DFT results

formula & space group & system & functional & remark & lowest resonant phonon-scattering frequency (sharp or broad, from the scattering phase shifts) [THz] \\
\hline
α-Al$_{2}$O$_{3}$ & R-3c & Ge$_{\mathrm{Al}}$ defect, charge -1 & r2SCAN + T-matrix & not checked against measurements; the defect's scattering is probably a little low; a charged defect's resonance can depend on the cell's size & 4.1 \\